DFT results

Q: What does PET-OMAD-S (machine-learned potential) give for Al₅InNP₃As₂ in No. 6 (remark: without LO-TO splitting)?
A: The top optical phonon is 526 cm⁻¹.